HSE gives N on O's site in amorphous In-Ga oxide (In:Ga = 1:1) (at an O site originally bonded to Ga at 1.82 Å, Ga at 2.01 Å, In at 2.16 Å, In at 2.20 Å) (remark: a learned potential made the glass; not checked against measurements, and a related check on crystals missed; the RPA puts such levels lower in energy; one site in one model; includes a lasting rearrangement of the glass) a transition level (+1/−1) below Ec of 0.14 eV.
ωB97M-V//r²SCAN+rVV10 gives the reaction [C6H6N]* + Ru(tmm)(CO)3 → [C6H6N]Ru(tmm)(CO)2* + CO (Ru(tmm)(CO)3 = tricarbonyl(trimethylenemethane)ruthenium) at a full inhibitor layer of aniline (bound by aniline → C6H6N* + H*; 1.4 per nm²), less one molecule per cell, on dried amorphous SiO2, with strained, exposed Si and 1.4 free OH per nm² (1.45 nm² cell) (remark: not checked against measurements; an unconfirmed saddle; one patch of a glass that a learned potential made; the slab has a lower form) a ΔE‡ relative to the separated reactants of 1.21 eV and a transition-state energy relative to the adsorbed state of 1.92 eV.
B2GP-PLYP-D3(BJ)//ωB97X-D3(BJ) gives HOPO2OH⁺ formation from gas-phase H3PO4 (e⁻ + H3PO4 → HOPO2OH⁺ + H + 2e⁻) (parent molecule: phosphoric acid) (remark: not checked against measurements) a 0 K thermochemical limit for the reaction of 15.41 eV.
LAK on r²SCAN geometries gives a Zn atom (bonded to 4 O; 2.37 Å from the defect) at interstitial H (charge -1; as a hydroxyl; nearest metals Zn at 2.4 Å, Zn at 2.5 Å, In at 2.7 Å, In at 2.7 Å and In at 3.5 Å) in amorphous In-Zn oxide (In:Zn = 5:1) (remark: such values missed their lab check; a learned potential made the glass; it may ionize in a larger cell; metals trap two of the electrons, and in HSE06 such forms are almost never as stable as charge +1; includes a lasting rearrangement of the glass) a C_Q(⁶⁷Zn) of -15.4 MHz.
r²SCAN+rVV10 predicts that initially bare InP(110), after adsorbing 4.1 HBr per nm² (1.47 nm² cell) has a no. of broken back bonds (whole cell) of 0.0.
r²SCAN predicts that an O atom (bonded to 1 In and 3 Zn; 3.51 Å from the defect) at interstitial H (charge +1; as a hydroxyl; nearest metals Zn at 2.5 Å, Zn at 2.5 Å, Zn at 2.5 Å, Zn at 2.6 Å and Zn at 2.7 Å) in indium zinc oxide (amorphous, 1 In per 3 Zn) (remark: not checked against measurements; a learned potential made the glass; without the cell's charged background, about 0.2 eV higher per unit of positive charge; with the core hole its sign may differ) has an O 1s BE shift (initial state only) vs. mean O BE of the defect-free film of 0.35 eV and a ΔEB(O 1s, initial state) with respect to the same site in the defect-free cell of 0.08 eV.
optB88-vdW//rev-vdW-DF2 predicts that the reaction Al(CH3CH(CH2)CH3)3I* → Al(CH3CH(CH2)CH3)3* + I* on Al-terminated Al3Ti(110) (remark: the same calculation in rev-vdW-DF2 missed its lab check; no saddle was found on the path) has an activation energy along the proposed path, from the adsorbed reactant of 0.21 eV.
r²SCAN-D4//ωB97X-D3(BJ) predicts that the reactant complex of the gas-phase addition WO2Cl2 + HCHO → W(HCOO)(OH)Cl2 (singlet) (remark: not checked against measurements; strong spin-orbit coupling is left out) has a H_rel (298 K, separated reactants as zero) of -40.2 kJ mol⁻¹.
r²SCAN-D4//ωB97X-D3(BJ) gives dissociative electron capture by gaseous RhF2Cl to give RhFCl⁻ and atomic fluorine (remark: not checked against measurements) a 0 K thermochemical limit for the reaction of 0.51 eV.
DD-RSH-CAM predicts that As_Zr in ZrHfO4 (P-1, triclinic) (ordered alloy) (remark: this method missed its lab check) has a transition level (+1/−1) above Ev of 3.03 eV and a transition level (+1/−1) below Ec of 3.48 eV.
r²SCAN molecular dynamics gives one impact of a neutral 4 eV Xe atom on pristine Pt(111) (projectile launched 45° from the normal, aimed to miss one top-layer platinum atom by 1.84 Å and another by 1.91 Å, 0 K substrate, depths taken from the highest host atom, negative above it) (remark: one trajectory, not a mean) an E_kin of the slab at 142.7 fs of 0.25 eV, an E_kin of the slab at 172.7 fs of 0.61 eV, an E_kin of the slab at 244.7 fs of 0.46 eV, an E_kin of the slab at 316.7 fs of 0.53 eV, an E_kin of the slab at 388.7 fs of 0.83 eV and an E_kin of the slab at 460.7 fs of 0.45 eV.
HSE06+rVV10 on r²SCAN+rVV10 geometries gives Rh single atom + V_Te(top) in free-standing 1H-MoTe2 monolayer (remark: the same calculation in r2SCAN+rVV10 missed its lab check) an adsorption energy at the most stable site, relative to the isolated atom (positive = bound) of 4.98 eV, an energy of the transition state for crossing the sheet, with the free atom as zero of -2.19 eV, an energy of the lowest-energy site referenced to the adatom on the pristine sheet of -2.18 eV and a transition-state energy for passing through the sheet, relative to an adatom on the pristine sheet of 0.61 eV.